Computed values

## gaseous Sc(MeCp), name: (methylcyclopentadienyl)scandium
ωB97M-V//ωB97X-D3(BJ) results
spin multiplicity of the lowest electronic state: 3

## gaseous Rh(EtCp)(C2H4)⁺, cation of: (ethylcyclopentadienyl)(ethylene)rhodium
ωB97M-V//ωB97X-D3(BJ) results
spin multiplicity of the lowest electronic state: 2

## gaseous IrCp(PH3), name: (cyclopentadienyl)(phosphine)iridium
ωB97M-V//ωB97X-D3(BJ) results
spin multiplicity of the lowest electronic state: 3

## gaseous Mo(C2Me2)(CO)4⁺, cation of: (2-butyne)tetracarbonylmolybdenum
ωB97M-V//ωB97X-D3(BJ) results
spin multiplicity of the lowest electronic state: 2

## gaseous Co(dmamp)3, dmamp: 1-dimethylamino-2-methyl-2-propoxo
ωB97M-V//PBE0-D3(BJ) results
remark: a ground state's spin is unsure
ground-state spin multiplicity, M = 2S + 1: 5

## gaseous PtBr(CO)2⁻, anion of: bromodicarbonylplatinum
ωB97M-V//ωB97X-D3(BJ) results
spin multiplicity of the lowest electronic state: 1

## gaseous PbH3
ωB97M-V//PBE0-D3(BJ) results
ground-state spin multiplicity, M = 2S + 1: 2

## gaseous RhCp(C2H4), name: (cyclopentadienyl)(ethylene)rhodium
ωB97M-V//ωB97X-D3(BJ) results
spin multiplicity of the lowest electronic state: 1

## gaseous V(SH)3⁺, cation of: tris(sulfanyl)vanadium
ωB97M-V//ωB97X-D3(BJ) results
spin multiplicity of the lowest electronic state: 2

## gaseous MnCp(CO)2(SMe2)
ωB97M-V//PBE0-D3(BJ) results
ground-state spin multiplicity, M = 2S + 1: 1

## gaseous CrOF3⁺, cation of: trifluorooxochromium
ωB97M-V//ωB97X-D3(BJ) results
spin multiplicity of the lowest electronic state: 1

## gaseous Mo(MeCp)⁻, anion of: (methylcyclopentadienyl)molybdenum
ωB97M-V//ωB97X-D3(BJ) results
spin multiplicity of the lowest electronic state: 7